DFT results

When Sc₆As₅Se (#12) is calculated with DFT-PBEsol, the average bond length from Sc to its 6 closest atoms is 2.704 angstrom.
We ran DFT-r2SCAN on Ca₂Sc₃Se₆ (#12) and found that its average bond length from Sc to its 6 closest atoms is 2.736 angstrom.